DFT results

## 2H-GaAs(10-10) surface, 10.4 Å slab
PBEsol results
ionisation energy: 4.94 eV
experimental value: GaAs (F-43m): ionisation energy = 5.47 eV (vacuum-cleaved surface)